First-principles data

We ran BEEF-vdW on the CoRuMgSi(1 1 0) surface in F-43m (d_slab = 8.2 Å) and found that its electronic density of states near the Fermi level (within about 0.2 eV) is 0.903 states/eV per atom.

We ran HSE on the Ag3AuLa3(1 0 0) surface in Imm2 (d_slab = 7.4 Å) and found that its electronic density of states near the Fermi level (within about 0.2 eV) is 0.650 states/eV per atom.

We ran GGA-PBEsol on the SnPd5(1 1 0) surface in C2/m (d_slab = 10.8 Å) and found that its electronic density of states near the Fermi level (within about 0.2 eV) is 0.795 states/eV per atom.

We ran r²SCAN on the AuAsTe(1 0 0) surface in C2/m (d_slab = 17.2 Å) and found that its electronic density of states near the Fermi level (within about 0.2 eV) is 0.172 states/eV per atom.

When a (010) thin film of Bi7La3 (thickness: approx. 13 Å) is calculated with rev-vdW-DF2, the electronic density of states near the Fermi level (within about 0.2 eV) is 0.525 states/eV per atom.

When the CrB-type YGe(1 1 0) surface (d_slab = 3.9 Å) is calculated with GGA-PBEsol, the electronic density of states near the Fermi level (within about 0.2 eV) is 1.159 states/eV per atom.

When the (110) surface of HfTiTaPd in P4mm (6.8 Å film) is calculated with HISS, the electronic density of states near the Fermi level (within about 0.2 eV) is 0.558 states/eV per atom.

When the (100) surface of NbNi2 in Cmcm (7.8 Å film) is calculated with GGA-PBEsol, the electronic density of states near the Fermi level (within about 0.2 eV) is 1.093 states/eV per atom.

When a (100) thin film of ScSrP (film thickness ~10 Å, plane indexed on the ordered lattice) is calculated with vdW-DF3-opt1, the electronic density of states near the Fermi level (within about 0.2 eV) is 0.861 states/eV per atom.

When the copper germanide(0001) surface in P63/mmc (d_slab = 12.5 Å) is calculated with GGA-PBEsol, the electronic density of states near the Fermi level (within about 0.2 eV) is 0.299 states/eV per atom.

We ran HSE12s on a (001) thin film of Sn3Pd4Mg2 (~9 Å slab cut parallel to {0001} of the hexagonal parent structure, with Ga occupying the outermost Sn sites) and found that its electronic density of states near the Fermi level (within about 0.2 eV) is 0.381 states/eV per atom.

We ran HSE on Zn3Ni2IrLa3 in P-62m and found that its electronic density of states near the Fermi level (within about 0.2 eV) is 0.513 states/eV per atom.

When the (100) surface of Ir8Ni3 in C2/m (8.1 Å film) is calculated with MS0, the electronic density of states near the Fermi level (within about 0.2 eV) is 1.357 states/eV per atom.

When the Ga2InZnBa(0 1 0) surface in Imm2 (d_slab = 11.3 Å) is calculated with r²SCAN (remark: doubtful), the electronic density of states near the Fermi level (within about 0.2 eV) is 0.465 states/eV per atom.

We ran GGA-PBEsol on the BiSnIn3(1 0 0) surface in C2/m (d_slab = 11.4 Å) and found that its electronic density of states near the Fermi level (within about 0.2 eV) is 0.444 states/eV per atom.

When RuCrMo2N4 in P-3m1 is calculated with HISS, the electronic density of states near the Fermi level (within about 0.2 eV) is 0.425 states/eV per atom.

We ran HISS on the Ag2MgBa3(1 1 0) surface in P4/mmm (d_slab = 5.7 Å) and found that its electronic density of states near the Fermi level (within about 0.2 eV) is 0.822 states/eV per atom.

When the (010) surface of V7Ru5 in Cmmm (12.6 Å film) is calculated with DFT-LDA, the electronic density of states near the Fermi level (within about 0.2 eV) is 0.899 states/eV per atom.

We ran vdW-DF on Pd5Pt2Fe2 in C2/m and found that its electronic density of states near the Fermi level (within about 0.2 eV) is 0.847 states/eV per atom, its electron spin polarization in an energy window around EF is -23.92 % and its maximum local spin moment is 3.116 μ_B.

When the Ni6Ti7(10-11) surface in R-3m (d_slab = 4.1 Å) is calculated with r²SCAN, the electronic density of states near the Fermi level (within about 0.2 eV) is 1.439 states/eV per atom.

When the Ni2Pt3Co3(1 0 0) surface in Immm (d_slab = 9.1 Å) is calculated with GGA-PBEsol, the electronic density of states near the Fermi level (within about 0.2 eV) is 1.318 states/eV per atom, the electron spin polarization in an energy window around EF is -69.84 % and the maximum local spin moment is 1.998 μ_B.

When the AgW5(1 0 0) surface in Cmmm (d_slab = 9.1 Å) is calculated with mBEEF, the electronic density of states near the Fermi level (within about 0.2 eV) is 0.990 states/eV per atom.

When the (11-20) surface of TaVN in P3m1 (7.5 Å film) is calculated with r²SCAN+SOC, the electronic density of states near the Fermi level (within about 0.2 eV) is 0.719 states/eV per atom.

We ran HSE on a (110) film of TiRuRhZn (about 8 Å thick, with Pd for the outermost Rh) (remark: doubtful) and found that its electronic density of states near the Fermi level (within about 0.2 eV) is 0.430 states/eV per atom.